{"compound": "BiMg2O2(PO4)", "space_group": "Pnma", "method": "r2SCAN", "remark": "without LO-TO splitting", "maximum zone-center phonon frequency (no LO-TO splitting) [cm⁻¹]": 1148}
{"compound": "olivine-type CaMnGeO4", "system": "at 300 K", "method": "r2SCAN+U", "lattice thermal conductivity along the a axis within a single 100 nm grain [W m-1 K-1]": 2.5, "κL along b in a single 100 nm grain [W m-1 K-1]": 3.8, "κL along c in a single 100 nm grain [W m-1 K-1]": 4.1}
{"compound": "BaCaGaF7", "space_group": "P2/c", "method": "r2SCAN", "Ba a-axis RMS displacement at 298 K [Å]": 0.102, "√⟨u_b²⟩ of Ba at 298 K [Å]": 0.105, "r.m.s. amplitude of thermal vibration of Ba along the c-axis at T = 298 K [Å]": 0.090, "Ca a-axis RMS displacement at 298 K [Å]": 0.086, "√⟨u_b²⟩ of Ca at 298 K [Å]": 0.087, "r.m.s. amplitude of thermal vibration of Ca along the c-axis at T = 298 K [Å]": 0.089}
{"compound": "Li3Ba2TaN4", "space_group": "C2/c", "system": "p-type transport", "method": "r2SCAN with spin–orbit coupling", "Seebeck coefficient S at T = 300 K and doping concentration 1e+18 cm⁻³ [μV K⁻¹]": 725, "Seebeck coefficient S at T = 300 K and doping concentration 1e+19 cm⁻³ [μV K⁻¹]": 527, "Seebeck coefficient S at T = 300 K and doping concentration 1e+20 cm⁻³ [μV K⁻¹]": 331, "Seebeck coefficient S at T = 300 K and doping concentration 1e+21 cm⁻³ [μV K⁻¹]": 152}
{"compound": "Mn2RhPt", "space_group": "I4/mmm", "method": "PBEsol", "resistivity at 300 K with current parallel to a [μΩ·cm]": 21, "resistivity ρc at T = 300 K [μΩ·cm]": 32}
{"compound": "MgFeTi4O10", "space_group": "Amm2", "system": "at 300 K", "method": "r2SCAN+U", "lattice thermal conductivity along the a axis within a single 100 nm grain [W m-1 K-1]": 4.2, "κL along b in a single 100 nm grain [W m-1 K-1]": 5.5, "κL along c in a single 100 nm grain [W m-1 K-1]": 4.5}
{"compound": "BaCaTa2O7", "space_group": "Immm", "system": "electrons in the conduction band", "method": "r2SCAN with spin–orbit coupling", "Seebeck coefficient S at T = 600 K and doping concentration 1e+18 cm⁻³ [μV K⁻¹]": -588, "Seebeck coefficient S at T = 600 K and doping concentration 1e+19 cm⁻³ [μV K⁻¹]": -390, "Seebeck coefficient S at T = 600 K and doping concentration 1e+20 cm⁻³ [μV K⁻¹]": -200, "Seebeck coefficient S at T = 600 K and doping concentration 1e+21 cm⁻³ [μV K⁻¹]": -47}
{"compound": "Ca4Mg[B4O6(OH)6](CO3)2", "space_group": "C2/m", "method": "r2SCAN+rVV10", "remark": "has imaginary modes", "maximum imaginary frequency in the phonon spectrum (given as negative) [cm⁻¹]": -635, "upper limit of the phonon spectrum [cm⁻¹]": 3863}